* In2PBi (P3m1): r2SCAN meta-GGA energy of formation -0.1 eV per atom
* CdMg₄S₄Se (I-4m2), -3% biaxial strain in the (110) plane: DFT (PBEsol) volume 23 Å³ per atom
* WGaAl₂ (I4/mmm): WC density of states within about 0.2 eV of the Fermi level 0.667 states/eV per atom, mean Fermi velocity 3.695 10⁵ m/s
* WTi₂C₂Si (P6₃/mmc): SCAN+rVV10 volume 12 Å³ per atom
* Sr₃As₂ (P-3m1): DFT (PBEsol) (remark: doubtful) static permittivity 18
* Sc2ZnAl3 (P63/mmc): DFT (PBEsol) volume 17 Å³ per atom
* Ga₃AlP₂Sb₂ (Pmm2): DFT (PBEsol) calculated band gap 0.2 eV
* Zr8Si3Ge (P422): r2SCAN meta-GGA density of states within about 0.4 eV of the Fermi level 0.497 states/eV per atom